Crystal & Case & Theory & Remark & Result \\
\hline
single P-for-Nb substitution 1.2 Å under the terminating Si plane of NbSi$_2$(10$\bar{1}$2) & P displaced from the lattice site after relaxation & rev-vdW-DF2 & - & height of the phosphorus atom over the uppermost atoms of the pristine surface 0.09 Å; shift of P from its lattice site 2.29 Å; shortest P–Si distance 2.25 Å; shortest P–Nb distance 2.56 Å; P Bader charge -0.90 e; largest host-lattice atomic displacement u$_{max}$ 1.16 Å \\
Rh(110) with one top-layer Rh atom replaced by P & - & rev-vdW-DF2 & - & height of the phosphorus atom over the uppermost atoms of the pristine surface -0.28 Å; shift of P from its lattice site 0.28 Å; shortest P–Rh distance 2.34 Å; P Bader charge -0.02 e; largest host-lattice atomic displacement u$_{max}$ 0.04 Å \\
P_Al in RhAl(110) (Al/Rh-terminated, site depth 2.2 Å) & - & rev-vdW-DF2 & - & height of the phosphorus atom over the uppermost atoms of the pristine surface -2.12 Å; shift of P from its lattice site 0.07 Å; shortest P–Rh distance 2.34 Å; P Bader charge 0.02 e; largest host-lattice atomic displacement u$_{max}$ 0.15 Å \\
tetragonal MoSi$_2$(110) surface (Mo/Si-terminated) containing one P-on-Mo point defect 4.6 Å deep & P displaced from the lattice site after relaxation & rev-vdW-DF2 & - & height of the phosphorus atom over the uppermost atoms of the pristine surface -3.86 Å; shift of P from its lattice site 0.81 Å; shortest P–Si distance 2.26 Å; shortest P–Mo distance 2.72 Å; P Bader charge -0.95 e; largest host-lattice atomic displacement u$_{max}$ 0.43 Å \\
Al/Sc-terminated Al$_3$Sc(111) with one outermost Al atom replaced by P & - & rev-vdW-DF2 & - & height of the phosphorus atom over the uppermost atoms of the pristine surface -0.25 Å; shift of P from its lattice site 0.26 Å; shortest P–Sc distance 2.74 Å; shortest P–Al distance 2.86 Å; P Bader charge -1.47 e; largest host-lattice atomic displacement u$_{max}$ 0.15 Å \\
Al-terminated RuAl(100) with subsurface interstitial P & most stable subsurface site at depths of 2.15 to 4.3 Å, 1.4 P per nm² & rev-vdW-DF2 & metastable, as a structure with a displaced host atom lies over 1 eV lower & height of the phosphorus atom over the uppermost atoms of the pristine surface -4.16 Å; shortest P–Al distance 2.15 Å; shortest P–Ru distance 2.19 Å; P Bader charge -0.87 e \\
phosphorus incorporated at one Si lattice site 0.6 Å beneath the Si-terminated (111) surface of TiSi$_2$ (C54) & a < b < c setting & rev-vdW-DF2 & the clean surface is partly reconstructed & height of the phosphorus atom over the uppermost atoms of the pristine surface -0.52 Å; shift of P from its lattice site 0.14 Å; shortest P–Si distance 2.38 Å; shortest P–Ti distance 2.41 Å; P Bader charge -1.13 e; largest host-lattice atomic displacement u$_{max}$ 0.16 Å \\
Si-terminated CoSi$_2$(111) with subsurface interstitial P & most stable subsurface site at depths of 2.58 to 5.16 Å, 2.0 P per nm² & rev-vdW-DF2 & metastable, as a structure with a displaced host atom lies over 1 eV lower & height of the phosphorus atom over the uppermost atoms of the pristine surface -5.03 Å; shortest P–Si distance 2.18 Å; shortest P–Co distance 2.27 Å; P Bader charge -0.85 e \\
adsorbed P atom on the Ru(0001) surface & most favorable site, 1.7 P atoms nm⁻² & rev-vdW-DF2 & - & height of the phosphorus atom over the uppermost atoms of the pristine surface 1.66 Å; shortest P–Ru distance 2.31 Å; P Bader charge -0.09 e \\
transition state for P diffusion into Al-terminated Al$_3$Ta(110) & 1.4 P atoms/nm², between its most stable site on the surface and that 2.15 to 5 Å deep & rev-vdW-DF2 & the saddle leads to a state with a displaced host atom & height of the phosphorus atom over the uppermost atoms of the pristine surface -4.55 Å; shortest P–Al distance 2.30 Å; shortest P–Ta distance 2.34 Å; P Bader charge -1.92 e \\
P in place of one Cu atom 1.8 Å below the Cu(100) surface & - & rev-vdW-DF2 & - & height of the phosphorus atom over the uppermost atoms of the pristine surface -1.76 Å; shift of P from its lattice site 0.00 Å; shortest P–Cu distance 2.52 Å; P Bader charge -0.41 e; largest host-lattice atomic displacement u$_{max}$ 0.06 Å \\
one phosphorus atom incorporated in delta-phase Ni$_2$Si at the silicon lattice site 0.6 Å below the (100) surface terminated by nickel & unit cell with b < a < c & rev-vdW-DF2 & - & height of the phosphorus atom over the uppermost atoms of the pristine surface -0.08 Å; shift of P from its lattice site 0.56 Å; shortest P–Ni distance 2.18 Å; P Bader charge -0.25 e; largest host-lattice atomic displacement u$_{max}$ 0.23 Å \\